Calculated properties

LDA gives Bi₂STeI₂ in Pm (remark: doubtful: it includes the strain energy of another functional's geometry) an enthalpy of formation of -0.53 eV per atom.
OFR2 gives TiRh₄Al₅ in P4/mmm (remark: doubtful: it includes the strain energy of another functional's geometry) an enthalpy of formation of -0.94 eV per atom.
PET-OMat-S (machine-learned potential) predicts that PdNb2S2Se4 in C2/m (remark: doubtful: it includes the strain energy of another functional's geometry) has an enthalpy of formation of -0.73 eV per atom.
r²SCAN+D3(BJ) predicts that AgCu in P4/nmm (remark: doubtful: it includes the strain energy of another functional's geometry) has an enthalpy of formation of 0.06 eV per atom.
rev-vdW-DF2 gives Hf₄CN₃ in P3̄m1 (remark: doubtful: it includes the strain energy of another functional's geometry) an enthalpy of formation of -1.73 eV per atom.
r²SCAN gives ordered Sn₀.₅Si₀.₅O₂ in Cc an enthalpy of formation of -2.23 eV per atom.
HSE predicts that BaSr2CaS4 in Cmmm has an enthalpy of formation of -2.28 eV per atom.
optPBE-vdW gives CaFeCoC₂ in I4̄m2 (remark: doubtful: it includes the strain energy of another functional's geometry) an enthalpy of formation of -0.18 eV per atom.
SevenNet-l3i5 (machine-learned potential) gives Sc8Ir2CuAu3In2 in Pm an enthalpy of formation of -0.71 eV per atom.
r²SCAN gives GeSi3 in Pmmn an enthalpy of formation of 0.01 eV per atom.
GGA-PBEsol gives Zr₂MoCu in P4/mmm an enthalpy of formation of -0.11 eV per atom.
GGA-PBEsol gives ScSeS in P-1 an enthalpy of formation of -1.55 eV per atom.
GGA-PBEsol predicts that Zr₂ZnN in Cmcm has an enthalpy of formation of -1.15 eV per atom.
MACE-MPA-0 (machine-learned potential) gives ScCu2Al in Fm-3m an enthalpy of formation of -0.42 eV per atom.
MACE-MPA-0 (machine-learned potential) predicts that Ba₂Cu₃O₅ in Cmmm has an enthalpy of formation of -1.53 eV per atom.
AM05 gives Li₂TlAsS₄ in I4̄2m an enthalpy of formation of -0.59 eV per atom.
PET-OMat-S (machine-learned potential) predicts that BaCa₂Br₆ in P3̄1m has an enthalpy of formation of -2.24 eV per atom.
r²SCAN predicts that ordered Zr₀.₂₅Ti₀.₇₅Te₂ in R3̄m (remark: doubtful: it includes the strain energy of another functional's geometry) has an enthalpy of formation of -0.87 eV per atom.
vdW-DF-C09 gives a free-standing 2D crystal of PtSeTe in P3̄m1 (1 ML) (remark: doubtful: it includes the strain energy of another functional's geometry) an enthalpy of formation of -0.16 eV per atom.
r²SCAN predicts that La₂Pd₂Sn in P4/mbm has an enthalpy of formation of -0.96 eV per atom.
r²SCAN predicts that ordered InGa₃As₀.₅P₀.₅Bi₃ in Imm2 has an enthalpy of formation of -0.09 eV per atom.
GGA-PBEsol gives CaAu₂In₂ in I4/mmm an enthalpy of formation of -0.49 eV per atom.
r²SCAN predicts that ordered In₀.₅Ga₀.₅As₀.₇₅Sb₀.₂₅ in Cm has an enthalpy of formation of -0.30 eV per atom.
PET-OMat-S (machine-learned potential) predicts that Co₂Pt₂Ni₅ in C2/m has an enthalpy of formation of -0.05 eV per atom.
r²SCAN gives orthorhombic InS in Pnnm an enthalpy of formation of -0.70 eV per atom. In experiments on it, the formation enthalpy is -33 kcal/mol, or -0.716 eV/atom (298 K).
PET-MAD-S 1.6 (machine-learned potential) predicts that CsRb2Ag3Bi2 in R-3m has an enthalpy of formation of -0.34 eV per atom.
GGA-PBEsol gives BaSrCu₃O₅ in Amm2 an enthalpy of formation of -1.49 eV per atom.
GGA-PBEsol predicts that Sc₂N in I4₁/amd has an enthalpy of formation of -1.37 eV per atom.
HSE predicts that Y3PtAl3Ge2 in P-62m (remark: doubtful: it includes the strain energy of another functional's geometry) has an enthalpy of formation of -1.03 eV per atom.
GGA-PBEsol predicts that Au₄Ag in C2/m has an enthalpy of formation of -0.04 eV per atom.
GGA-PBEsol gives BaSrZn₄AlSn₃ in I2₁2₁2₁ an enthalpy of formation of -0.38 eV per atom.
GGA-PBEsol predicts that Pu₂Pt in Pnma (remark: doubtful) has an enthalpy of formation of -0.65 eV per atom.